First-principles data

* CdS in P63/mmc, no. 194: PBEsol calculated density 6.018 g/cc, average nearest-neighbor distance 2.712 Å, lattice parameter a 3.806 Å, c-axis length 6.355 Å, minimum distance from Cd to any other atom 2.712 Å [expt.: CdS (greenockite, hexagonal, P63mc): density 4.82 g/cm³]
* Ti2Mo3 in R-3m: PBEsol calculated density 8.308 g/cc, average nearest-neighbor distance 2.659 Å, lattice parameter a 4.396 Å, c-axis length 13.74 Å, ⟨d⟩ from the Ti site to its 14 NNs 2.890 Å
* B1 FK: PBEsol calculated density 2.578 g/cc, average nearest-neighbor distance 2.655 Å, lattice parameter a 5.310 Å, ⟨d⟩ from the K site to its 6 NNs 2.655 Å [expt.: density 2.481 g/cm³ (NaCl type, 293 K), a = 5.328 Å (rocksalt)]
* AlCuTi in F-43m, no. 216: PBEsol calculated density 4.841 g/cc, average nearest-neighbor distance 2.489 Å, lattice parameter a 5.748 Å, ⟨d⟩ from the Ti site to its 4 NNs 2.489 Å